Computed values

Compound & Case & Theory & Remark & Result \\
\hline
Cu2O(100) slab with 5.6 bridge-bonded OH per nm² (native Cu oxide model) & pentakis(dimethylamido)tantalum adsorbed, A = 1.43 nm² per cell & r²SCAN+rVV10 & - & change in the cell's dipole moment on adsorption (positive if its positive end points outward) 0.22 e Å; ZPE correction to the adsorption energy 0.00 eV; entropy change upon adsorption within the harmonic approximation, T = 250 °C, p = 1 bar -211 J/(mol K) \\
clean W(110) surface & bis(cyclopentadienyl)ruthenium adsorbed, A = 1.13 nm² per cell & r²SCAN+rVV10 & crowded by its periodic images; the adsorbed molecule has a nearly broken bond & change in the cell's dipole moment on adsorption (positive if its positive end points outward) 0.95 e Å; work-function shift on adsorption -1.53 eV; ZPE correction to the adsorption energy -0.31 eV; entropy change upon adsorption within the harmonic approximation, T = 250 °C, p = 1 bar -193 J/(mol K) \\
amorphous Si3N4 surface with 4.3 NH2 nm⁻² and 4.3 NH nm⁻² & H2 adsorbed on a full inhibitor layer of trichloro(propyl)silane (bound by Si(nPr)Cl3 + H* → SiC3H7Cl2* + HCl; 2.6 per nm²), A = 1.16 nm² per cell & r²SCAN+rVV10 & one patch of a glass that a learned potential made; the slab has a lower form & change in the cell's dipole moment on adsorption (positive if its positive end points outward) 0.00 e Å; ZPE correction to the adsorption energy 0.05 eV; entropy change upon adsorption within the harmonic approximation, T = 250 °C, p = 1 bar -70 J/(mol K) \\
bare TiN(100) & 1,2,4-triazole adsorbed, 1.16 nm² cell & r²SCAN+rVV10 & - & change in the cell's dipole moment on adsorption (positive if its positive end points outward) 0.01 e Å; work-function shift on adsorption -0.03 eV; ZPE correction to the adsorption energy 0.03 eV; entropy change upon adsorption within the harmonic approximation, T = 250 °C, p = 1 bar -165 J/(mol K) \\
clean Ru(0001) surface & (ethylcyclopentadienyl)(pyrrolyl)ruthenium adsorbed, A = 1.01 nm² per cell & r²SCAN+rVV10 & crowded by its periodic images; the adsorbed molecule has a nearly broken bond & change in the cell's dipole moment on adsorption (positive if its positive end points outward) 0.89 e Å; work-function shift on adsorption -1.63 eV; ZPE correction to the adsorption energy -0.09 eV; entropy change upon adsorption within the harmonic approximation, T = 250 °C, p = 1 bar -205 J/(mol K) \\
clean Pt(111) surface & ethanol adsorbed, A = 1.07 nm² per cell & r²SCAN+rVV10 & its electronic state is in doubt & change in the cell's dipole moment on adsorption (positive if its positive end points outward) 0.53 e Å; work-function shift on adsorption -0.91 eV; ZPE correction to the adsorption energy 0.02 eV; entropy change upon adsorption within the harmonic approximation, T = 250 °C, p = 1 bar -155 J/(mol K) \\
clean Mo(110) surface & butyltrihydroxysilane adsorbed, A = 1.12 nm² per cell & r²SCAN+rVV10 & - & change in the cell's dipole moment on adsorption (positive if its positive end points outward) 0.61 e Å; work-function shift on adsorption -1.01 eV; ZPE correction to the adsorption energy 0.01 eV; entropy change upon adsorption within the harmonic approximation, T = 250 °C, p = 1 bar -240 J/(mol K) \\
Si0.5Ge0.5(100)-(2×1) with the dangling bond of each dimer atom saturated by one Cl & SiH2Cl2 adsorbed, A = 1.22 nm² per cell & r²SCAN+rVV10 & one random arrangement of the alloy & change in the cell's dipole moment on adsorption (positive if its positive end points outward) 0.14 e Å; ZPE correction to the adsorption energy 0.01 eV; entropy change upon adsorption within the harmonic approximation, T = 250 °C, p = 1 bar -141 J/(mol K) \\
amorphous WO3 with an OH density of 4.1 nm⁻², as a model of native W oxide & H2O adsorbed on a full inhibitor layer of butanethiol (bound by BuSH + OH* → C4H9S* + H2O; 4.1 per nm²), A = 1.46 nm² per cell & r²SCAN+rVV10 & one patch of a glass that a learned potential made & change in the cell's dipole moment on adsorption (positive if its positive end points outward) -0.18 e Å; ZPE correction to the adsorption energy 0.07 eV; entropy change upon adsorption within the harmonic approximation, T = 250 °C, p = 1 bar -120 J/(mol K) \\
AlN(0001) with 3/4 ML NH2 and 1/4 ML NH3 on the top-layer Al atoms & tetrakis(dimethylamido)hafnium adsorbed, A = 1.00 nm² per cell & r²SCAN+rVV10 & the polar slab has an unscreened field & change in the cell's dipole moment on adsorption (positive if its positive end points outward) -0.08 e Å; ZPE correction to the adsorption energy 0.05 eV; entropy change upon adsorption within the harmonic approximation, T = 250 °C, p = 1 bar -230 J/(mol K) \\
amorphous HfO2 surface bearing 6.7 OH groups per nm² & trimethoxy(propyl)silane adsorbed, A = 1.19 nm² per cell & r²SCAN+rVV10 & one patch of a glass that a learned potential made & change in the cell's dipole moment on adsorption (positive if its positive end points outward) 0.17 e Å; ZPE correction to the adsorption energy 0.08 eV; entropy change upon adsorption within the harmonic approximation, T = 250 °C, p = 1 bar -243 J/(mol K) \\
Co(0001) surface with a full monolayer of hydrogen adsorbed at fcc sites & aniline adsorbed, A = 0.84 nm² per cell & r²SCAN+rVV10 & - & change in the cell's dipole moment on adsorption (positive if its positive end points outward) 0.02 e Å; work-function shift on adsorption -0.03 eV; ZPE correction to the adsorption energy 0.02 eV; entropy change upon adsorption within the harmonic approximation, T = 250 °C, p = 1 bar -161 J/(mol K) \\